crystal  symmetry  system  theory  calculated Eg [eV]
Al₃Ir(1 0 0) surface  P4₂/mnm  16.3 Å thick  DFT-HSE06  0.00